GFN1-xTB (tight binding) run on Ir2CoNi5Si8 (Pm), at 1.5 GPa (remark: doubtful: it relaxed to a cell whose proportions differ from the given one's by over 8%) finished: volume = 13.9 Å^3/atom
DFT-PBE run on C5Si7 (P3m1), strained +5.4% in shear between [1-100] and [0001] finished: DOS near EF (about ±0.4 eV) = 0.180 states/eV per atom, energy relative to the unstrained structure = 10.32 meV per atom, shear stress = 5.033 GPa
DFT-PBEsol run on zinc-blende CdS (F-43m) finished: Voigt–Reuss–Hill shear modulus = 17.74 GPa, Hill-averaged Young's modulus = 48.56 GPa, single-crystal elastic constant C11 = 74.37 GPa, single-crystal elastic constant C12 = 55.04 GPa, single-crystal elastic constant C44 = 26.63 GPa [lab value: CdS (P63mc): Young's modulus = 45 GPa; CdS (hexagonal, P63mc): shear modulus = 15 GPa (293 K, polycrystal average from single-crystal data)]
rev-vdW-DF2 run on SbNbC2 (P63mc) finished: formation energy per atom = 0.75 eV per atom
rev-vdW-DF2 run on HfZr2VSe8 (P3m1) finished: DOS near EF (about ±0.4 eV) = 0.343 states/eV per atom, electron spin polarization in an energy window around EF = 52.36 %, largest on-site spin moment = 1.293 μ_B
DFT-PBEsol run on HgInGaTe4 (Aem2) finished: configurational energy (I-4 ordering taken as zero) = 15.33 meV per atom
GFN1-xTB (tight binding) run on Ni6MoSi6 (P6/mmm) (remark: without LO-TO splitting) finished: highest optical phonon frequency at Γ = 394 1/cm
DFT-PBEsol run on Ge2Sb2Se5 (Cm), (010) in-plane biaxial strain of -0.8% finished: calculated band gap Eg = 0.00 eV
DFT-PBEsol run on tantalum(III) nitride (TaN) (P-62m), (0001) in-plane biaxial strain of -3% finished: lattice parameter along the a axis = 5.029 angstrom, unit-cell parameter c = 2.947 angstrom, volumetric mass density = 15.05 g/cc, ⟨dNN⟩ = 2.045 angstrom, min. N–1NN distance = 2.002 angstrom, maximum distance from N to its first-shell neighbors = 2.131 angstrom [lab value: unstrained TaN (ε, hexagonal, P-62m): a = 5.185, c = 2.908 Å (powder, Debye-Scherrer X-ray diffraction), density = 13800 kg/m³]
DFT (LDA) run on ordered Sn0.5Ge0.5S (P4/mmm) (remark: without LO-TO splitting) finished: highest optical phonon frequency at Γ = 177 1/cm
DFT-PBEsol run on NbW3 (Fm-3m) finished: incompressibility = 290 GPa
DFT-PBE run on ordered Sn0.25Si0.25Ge0.5 (Pm) finished: volume = 25.7 Å^3/atom